| Formula | Space group | Case | Functional | Displacement of Cd from the lattice site [Å] |
|---|---|---|---|---|
| alpha-alumina | - | Cd_{Al} defect, charge state -1 | DFT (r2SCAN) | 0.30 |
| wurtzite gallium nitride | No. 186 | Cd_{Ga} defect, charge state -1 | DFT (r2SCAN) | 0.02 |